Simulation summary

crystal	symmetry	case	functional	remark	result
orthorhombic ordered Mg$_{0.5}$Zn$_{0.5}$Te	Pmn2$_1$	-	PBEsol	-	density 4.681 g/cm3; avg. NN distance r$_{NN}$ 2.667 Å; lattice constant a 4.401 Å; b-axis lattice constant 8.893 Å; unit-cell edge length c 6.251 Å; mean interatomic distance between magnesium and its 4 nearest neighbouring atoms 2.777 Å
Ti$_2$Pd$_2$Ag	-	film with its surfaces parallel to the (100) planes, slab thickness of about 15 Å, indexed in the ordered cell, Pd atoms nearest the surface replaced with Cu	PBEsol	-	net magnetic moment μ 0.1 μB per atom
trigonal Ti$_3$Pd$_4$In$_2$(10-10)	P-3m1	15.4 Å thin film	PBEsol	-	N(E) within ~0.2 eV of E$_F$ 0.827 states/eV per atom; spin polarization near E$_F$ 6.70 %; largest atomic spin magnetic moment 0.649 μ_B
tetragonal Ca$_2$Pt$_4$NiGe$_3$	P-4m2	$\mathrm{Va_{Ca}}$[0] center, pure-element reservoirs, 30-atom supercell	r2SCAN+SOC	doubtful: it includes the strain energy of another functional's geometry	formation enthalpy 3.6 eV